First-principles data

At the GGA-PBEsol level, a (100)-oriented film of SrPdAl3 (about 13 Å thick) shows a unit cell dimension a of 4.329 Å, a cell parameter along the b axis of 10.94 Å, an average nearest-neighbour interatomic distance of 2.658 Å and a thickness between the outermost atoms of 11.06 Å.

At the r²SCAN level, trigonal MgCdZnSe3 (space group P3m1) shows a unit cell dimension a of 4.176 Å and a unit cell dimension c of 20.58 Å.

According to r²SCAN, Sc substituting for Zr in Zr2Ti3CrN6 (space group P-1) (1 in 4) has a unit cell dimension a of 3.076 Å, a cell parameter along the b axis of 5.293 Å, a unit cell dimension c of 8.084 Å, a ⟨dNN⟩ (dopant site, 6-fold coordination) of 2.209 Å and a ΔV_atom/V_atom of -0.838 %.

At the r²SCAN+D3(BJ) level, Cd substituting for Si in orthorhombic SiSe2 (space group Ibam) (1 in 12) shows a unit cell dimension a of 5.695 Å, a cell parameter along the b axis of 9.955 Å, a unit cell dimension c of 5.928 Å, a ⟨dNN⟩ (dopant site, 4-fold coordination) of 2.629 Å and a ΔV_atom/V_atom of -0.106 %.

According to r²SCAN, monoclinic BaGaTaO5 (space group C2/c) has a unit cell dimension a of 7.081 Å, a cell parameter along the b axis of 9.458 Å and a unit cell dimension c of 7.555 Å.

At the r²SCAN+D3(BJ) level, TaNbMo2S8 (space group Pmm2) shows a unit cell dimension a of 3.252 Å, a cell parameter along the b axis of 12.06 Å and a unit cell dimension c of 5.643 Å.

At the r²SCAN level, an O atom occupying a N lattice site (next to 4 Ga) in orthorhombic ordered Ga0.8Al0.2N (space group Imm2) (1 in 25) shows a unit cell dimension a of 3.171 Å, a cell parameter along the b axis of 15.87 Å, a unit cell dimension c of 4.482 Å, a ⟨dNN⟩ (dopant site, 4-fold coordination) of 2.019 Å and a ΔV_atom/V_atom of 0.870 %.

At the r²SCAN level, a Zr atom occupying an In lattice site (next to 2 S and 2 Se) in tetragonal AgIn5S4Se4 (space group P-42m) (1 in 10) shows a unit cell dimension a of 5.796 Å, a unit cell dimension c of 11.61 Å, a ⟨dNN⟩ (dopant site, 4-fold coordination) of 2.501 Å and a ΔV_atom/V_atom of 1.043 %.